amorphous germanium-silicon-tellurium (26 at.% Ge, 39 at.% Si and 35 at.% Te) / r2SCAN+rVV10 (remark: a learned potential made the glass; its conductivities tend to be high) / minimum thermal conductivity at 300 K (Cahill-Pohl model) 0.43 W/(m K) / high-T Cahill-Watson-Pohl minimum thermal conductivity 0.45 W/(m K) / P-wave velocity V_P 3.43 km s⁻¹ / v_T 1.97 km s⁻¹